Formula	Space group	Functional	Result
Hf3Fe2Pd2As4	Pm	r²SCAN	mean Bader charge (Hf) 1.67 e; mean Bader charge (Fe) 0.10 e; mean Bader charge (Pd) -0.53 e; mean Bader charge (As) -1.04 e
C2 Sc1 Se2 Y3	P3m1	r²SCAN	hole mass (in the ab plane) 0.39 m_e; hole mass (along c) 0.38 m_e
C14H10ClNO6	P-1	r²SCAN+rVV10 shifted to the HSE06 gap	refractive index at 589 nm (at 45° from b) 1.49; refractive index at 589 nm (at 16° from a) 1.91; refractive index at 589 nm (at 43° from c) 2.12
YScRu intermetallic	P-62m	r²SCAN	shear modulus 30.8 GPa; Young's modulus 83.5 GPa; Poisson ratio 0.35; density 6.06 g/cm³; hydrostatic bulk modulus 95.3 GPa; universal anisotropy index 0.28